First-principles data

WCl5/α-Al2O3(0001) (clean surface), molecularly adsorbed at 0.73 per nm² by HSE06-D3//r2SCAN+rVV10 (remark: not checked against measurements; at best metastable, as a reacted form is lower in r2SCAN+rVV10; a bond of the surface opens) → adsorption energy E_ads (negative = exothermic) -3.29 eV